As vacancy near the Al2O3/cation-terminated In0.5Ga0.5As(001) interface, site 4.9 Å inside In0.5Ga0.5As from interface 1, where the upper (001) face of In0.5Ga0.5As, terminated by cations, meets Al2O3, with 2 Ga and 2 In nearest neighbours by hybrid DFT (HSE06) (remark: one site in one model; one charge is only metastable; the defect moves or rebonds away from this site; includes a wider rearrangement of the stack; this method missed its lab check) => (-2/-3) charge transition level above the VBM of In0.5Ga0.5As 1.11 eV, trap level (-2/-3) below EC of In0.5Ga0.5As -0.59 eV, E(-2/-3) − EV, with EV of amorphous Al2O3 3.50 eV, E_CBM(a-Al2O3) − ε(-2/-3) 1.94 eV